Calculated properties

r2SCAN+rVV10 gives (2,4-dimethylpentadienyl)(ethylcyclopentadienyl)ruthenium adsorbed on a full inhibitor layer of bis(dimethylamino)dimethylsilane (bound by SiMe2(NMe2)2 + H* → SiC4H12N* + C2H7N; 0.7 per nm²) on methylated a-SiO$_2$ slab modeling SiOCH, bearing 2.8 Si-CH$_3$ groups and 1.4 OH groups per nm² (1.45 nm² surface unit cell) (remark: one patch of a glass that a learned potential made; the slab may have a lower form) a shortest ruthenium–hydrogen distance, from the molecule to the surface of 3.16 Å, a vertical position of the precursor's Ru atom relative to the topmost non-hydrogen atom of the unperturbed layer, positive above of 0.2 Å and a net QTAIM (Bader) charge of the adsorbed species of 0.02 e.

r2SCAN+rVV10 predicts that bis(cyclopentadienyl)ruthenium adsorbed on OH-terminated amorphous Ta$_2$O$_5$ (4.7 OH nm⁻²) (1.27 nm² surface unit cell) (remark: one patch of a glass that a learned potential made; the slab has a lower form) has a shortest ruthenium–hydrogen distance, from the molecule to the surface of 2.58 Å and a net QTAIM (Bader) charge of the adsorbed species of 0.07 e.